zinc aluminum selenide (I-4, #82) by r2SCAN => rigidity modulus 27.6 GPa, Young's modulus of elasticity 68.7 GPa, ν 0.25, mass per unit volume 4.27 g cm⁻³, incompressibility K 44.8 GPa, universal anisotropy index A^U 0.87; vs expt.: density = 4.37 g/cm³ (chalcopyrite type), bulk modulus = 43.7 GPa (defect chalcopyrite, second-order Birch-Murnaghan fit, high-pressure X-ray diffraction)